{"formula": "Ir6Te3S", "sg": "R3", "xc": "r2SCAN", "remark": "doubtful: the cell and its end members may not have kept one structure", "ΔH_mix relative to Ir3Te2 (R32) and Ir3S2 (R32) [meV per atom]": 27.71}
{"formula": "Ir3TeS", "sg": "R3", "xc": "HSE06", "remark": "doubtful: it includes the strain energy of another functional's geometry", "ΔH_mix relative to Ir3Te2 (R32) and Ir3S2 (R32) [meV per atom]": 21.64}